{"formula": "CaMnTi2O6", "sg": "P42mc", "xc": "HSE06", "maximum magnitude of the atomic-sphere moment μ(Mn) [μB]": 4.22}